First-principles data

crystal & symmetry & theory & magnetic moment per atom [Bohr magnetons per atom] \\
\hline
Tc5ZnGa3Si6 & C2 & DFT-r2SCAN & 0.00 \\